Simulation summary

Task: estimate the HSE06 on r2SCAN geometries result for an O atom (bonded to 2 In and 1 Zn; 2.93 Å from the defect) at an O vacancy (charge 0; the missing O was bonded to 1 In, 1 Ga and 2 Zn; nearest metals In at 1.5 Å, Ga at 1.8 Å, Zn at 2.2 Å, Zn at 2.7 Å and Ga at 3.5 Å) in amorphous InGaZnO₄ quenched at 3 K/ps (remark: such values missed their lab check; a learned potential made the glass; includes a lasting rearrangement of the glass).
Answer: ¹⁷O quadrupolar coupling constant C_Q 5.60 MHz

Q: What does r2SCAN give for an O atom (bonded to 2 In and 2 Zn; 2.66 Å from the defect) at an O vacancy holding one H (charge -1; as H on metal; the missing O was bonded to 2 In and 2 Zn; nearest metals Zn at 1.8 Å, In at 2.0 Å, Zn at 2.3 Å, In at 2.7 Å and In at 3.7 Å) in amorphous mixed oxide of indium, gallium and zinc in the atomic proportions 5:1:6 (remark: such values missed their lab check; a learned potential made the glass; it may ionize in a larger cell; metals trap two of the electrons, and in HSE06 such forms are almost never as stable as charge +1)?
A: The ¹⁷O quadrupolar coupling constant C_Q is -2.66 MHz and the EFG asymmetry parameter η is 0.86.

Q: What does HSE06 on r2SCAN geometries give for an O atom (bonded to 1 In, 1 Ga and 2 Zn; 3.96 Å from the defect) at interstitial H (charge +1; as a hydroxyl; nearest metals In at 2.5 Å, In at 2.6 Å, Zn at 2.7 Å, In at 2.8 Å and Zn at 2.8 Å) in amorphous mixed oxide of indium, gallium and zinc in the atomic proportions 1:1:2 (remark: such values missed their lab check; a learned potential made the glass)?
A: The ¹⁷O quadrupolar coupling constant C_Q is 2.70 MHz.

Task: estimate the r2SCAN with semicore states result for an O atom (bonded to 3 In at 2.03 to 2.10 Å) in amorphous indium gallium oxide with an atomic In:Ga ratio of 3:1 (defect-free, melt-quenched sample 1) (remark: such values missed their lab check; a learned potential made the glass).
Answer: ¹⁷O quadrupolar coupling constant C_Q 3.48 MHz

Task: estimate the r2SCAN result for an O atom (bonded to 2 Ga and 1 Zn; 3.43 Å from the defect) at interstitial H (charge -1; as a hydroxyl; nearest metals Zn at 2.4 Å, Ga at 2.5 Å, Zn at 2.6 Å, Ga at 2.7 Å and Zn at 2.7 Å) in amorphous In-Ga-Zn oxide (In:Ga:Zn = 1:2:1) (remark: such values missed their lab check; a learned potential made the glass; it may ionize in a larger cell; metals trap two of the electrons, and in HSE06 such forms are almost never as stable as charge +1).
Answer: ¹⁷O quadrupolar coupling constant C_Q 4.65 MHz and EFG asymmetry parameter η 0.78

Task: estimate the r2SCAN result for an O atom (bonded to 2 In and 1 Ga; 3.39 Å from the defect) at interstitial H (charge +1; as a hydroxyl; nearest metals Zn at 2.3 Å, In at 2.5 Å, Zn at 2.6 Å, In at 2.6 Å and In at 2.8 Å) in amorphous mixed oxide of indium, gallium and zinc in the atomic proportions 2:2:1 (remark: such values missed their lab check; a learned potential made the glass).
Answer: ¹⁷O quadrupolar coupling constant C_Q 5.14 MHz and EFG asymmetry parameter η 0.55